Simulation summary

crystal; space group; theory; calculated VBM–CBM gap [eV]
Na2CuAs; #63; HSEsol; 1.23